DFT results

hexagonal lanthanum platinum bismuthide (LaPtBi) [P6_3mc], (11-20) surface, 9.4 Å slab by HSE06 -> ionization energy 4.1 eV
SrAg6As2 [P4/mmm], Cu substituting for Ag (site 1 of 3), 1 in 24 by HSE06 -> substitutional energy 0.3 eV